First-principles data

| crystal | symmetry | theory | remark | alloy formation enthalpy from the P-3m1 parent compounds K₃YNb₂O₈ and Cs₃YNb₂O₈ [meV/atom] |
|---|---|---|---|---|
| Cs2KYNb2O8 | P3m1 | SevenNet-l3i5 (machine-learned potential) | doubtful: the cell and its end members may not have kept one structure | -1.330 |